First-principles data

Cu3Hf8YLuCa3SrTe6 (No. 139); DFT (PBEsol); elastic shear modulus: 30 GPa; Young's modulus E: 78 GPa
ordered Cd0.5Zn0.5Te (No. 160); r2SCAN+rVV10; elastic shear modulus: 18 GPa; Young's modulus E: 48 GPa
TcSi23O48 (No. 5); r2SCAN meta-GGA; elastic shear modulus: 34 GPa; Young's modulus E: 77 GPa
MnFe3Pd4 (P4mm); r2SCAN meta-GGA; elastic shear modulus: 59 GPa; Young's modulus E: 158 GPa